DFT results

Crystal	Symmetry	Case	Method	Result
(1 1 0) AgPt surface	P4/nmm, #129	5.9 Å thick layer	hybrid DFT (HSE06)	density of states within about 0.2 eV of the Fermi energy 0.390 states/eV per atom
Ti4AlSiN2	P-6m2	(11-20) surface, 7.4 Å film	DFT-LDA	calculated bandgap 0.00 eV
(1 0 0) PtZnZr$_4$ surface	C2/m, #12	5.4 Å thick layer	PET-OMAD-S (machine-learned potential)	E$_{surf}$ 2.07 J/m^2
(1 1 0) BiLa$_2$Te surface	I4$_1$/amd, #141	9.2 Å thick layer	HISS	calculated bandgap 0.00 eV